Simulation summary

* amorphous InGaZnO$_{4}$ cooled from the melt at 270 K/ps, O atom (bonded to 2 In and 2 Zn; 3.53 Å from the defect) at interstitial H (charge -1; as a hydroxyl; nearest metals In at 2.5 Å, In at 2.5 Å, In at 2.8 Å, Zn at 2.8 Å and In at 3.0 Å): r²SCAN (remark: not checked against measurements; a learned potential made the glass; metals trap two of the electrons, and in HSE06 such forms are almost never as stable as charge +1; without the cell's charged background, about 0.2 eV higher per unit of positive charge; with the core hole its sign may differ) initial-state oxygen 1s core-electron binding energy minus its mean value in the film without defects -0.03 eV, O 1s binding energy shift without final-state effects, relative to the same atom in the absence of the defect -0.39 eV
* β-Ga$_{2}$O$_{3}$: PBEsol (partly with r2SCAN force constants) upper frequency limit of the phonon spectrum 23.1 THz, angle-averaged longitudinal acoustic (LA) velocity 6.88 km/s
* In-Ga-Zn oxide (amorphous, 2:1:2 metal atomic ratio), H atom (neighbours Zn at 1.79 Å (which has 4 O), In at 1.83 Å (5 O); nearest O at 2.50 and 2.64 Å) at interstitial H (charge -1; as H on metal; nearest metals Zn at 1.8 Å, In at 1.8 Å, Zn at 3.0 Å, Ga at 3.0 Å and In at 3.0 Å): HSE06 on r2SCAN geometries (remark: such values missed their lab check, which had only other elements; a learned potential made the glass; usually not the lowest form at this charge; includes a lasting rearrangement of the glass) ²H quadrupole coupling C_Q (eQV_zz/h) 0.075 MHz, η$_{Q}$ 0.07
* antipolar o-HfO$_{2}$ (Pbca) with 6.25% of cation sites occupied by Lu and 6.25% by Nb, zero stress, one Hf$_{28}$Lu$_{2}$Nb$_{2}$O$_{64}$ special quasirandom structure (SQS): r²SCAN (remark: not checked against measurements) shortest cell edge in the pseudocubic setting 5.010 Å, b$_{pc}$ (a$_{pc}$ ≤ b$_{pc}$ ≤ c$_{pc}$) 5.068 Å, maximum pseudocubic lattice parameter 5.231 Å